DFT results

At the rev-vdW-DF2 level, CHCHCCHCH* → CHCHCCH* + CH* on Ir(100) (remark: not checked against measurements) shows a ΔEr (each adsorbed species calculated separately) of -0.13 eV.
At the rev-vdW-DF2 level, CH₃OH* → CH₃* + OH* on Rh(111) precovered with 11.9 F atoms/nm² (simulation cell of 1.01 nm² in the surface plane) (remark: not checked against measurements) shows a ΔEr (each adsorbed species calculated separately) of 1.16 eV.
According to r2SCAN+rVV10//rev-vdW-DF2, HN(CH₃)₂(ads) → N(CH₃)₂(ads) + H(ads) on Al-terminated D023-ZrAl₃(110) (remark: not checked against measurements) has a ΔEr (each adsorbed species calculated separately) of -0.67 eV.
According to RPBE//rev-vdW-DF2, the surface reaction Al(C₂H₅)₂I* → Al(C₂H₅)I* + C₂H₅* on η2 CuAl(001) (Al/Cu termination, b < c < a setting) (remark: this method puts whole depositions too far uphill) has a ΔEr (each adsorbed species calculated separately) of -0.29 eV.